Calculated properties

| Compound | Symmetry | Case | Functional | Remark | Result |
|---|---|---|---|---|---|
| tetragonal GaIn₂PSb₂ | I-4m2 | (100) face, 6.6 Å thick film | HISS | doubtful: it includes the strain energy of another functional's geometry | γ_surf 0.61 J/m2 |
| rhombohedral TiZr₂Hf₄N₇ | R3m | - | GGA-PBEsol | - | E_form -1.89 eV atom⁻¹ |
| A15 AuNb₃ | - | Ge dopant on an Au site (GeAu), 1/8 substitution | HSE12s | - | DOS within ~0.4 eV of EF 0.929 states/eV per atom |
| hexagonal InPtTh | P-62m | (10-10) face, 6.5 Å thick film | HSE | - | electron work function 3.13 eV |
| hexagonal KHBr₂ | P6₃/mmc | neutral vacancy on the Br sublattice (VBr), supercell of 32 atoms | HSE | - | calculated largest energy gap near the Fermi level 3.289 eV; calculated energy separation between the highest filled and lowest empty states 3.289 eV; total spin magnetic moment of the cell 1 Bohr magnetons |
| Ag5Cu2 | I4/mmm | neutral Ag interstitial, 35-atom cell | r²SCAN+D3(BJ)-ATM | - | DOS within ~0.4 eV of EF 0.261 states/eV per atom |
| triclinic ZnCd₂Te₃ | P1 | neutral interstitial Cu atom (Cuᵢ), 36-atom host supercell, chemical potentials taken from the elemental phases | vdW-DF3-opt1 | doubtful: it includes the strain energy of another functional's geometry | formation enthalpy 1.90 eV |
| rhombohedral TlRbI₂ | R3m | (11-20) face, 12.3 Å thick film | HISS | - | calculated band-gap energy 3.81 eV |
| tetragonal W₃V₄ | I4/mmm | neutral vacancy on the W sublattice (v_W) (14-fold site), supercell of 35 atoms | r²SCAN | - | DOS within ~0.4 eV of EF 1.076 states/eV per atom |
| monoclinic Ga₇As₃Sb₄ | Cm | - | r²SCAN | - | calculated energy separation between the highest filled and lowest empty states 0.000 eV |
| La4P3Sb | Pmmm | C substituting for P (site 2 of 2), 1 in 12 | HSE | - | calculated energy separation between the highest filled and lowest empty states 0.000 eV |
| trigonal SrSbAsO₆ | P312 | - | r²SCAN | - | electron band mass 0.43 m_0 |